DFT-r2SCAN run on Σ11 (113)[1-10] symmetric tilt grain boundary in diamond-cubic Ge finished: shortest Ge-Ge distance = 2.42 Å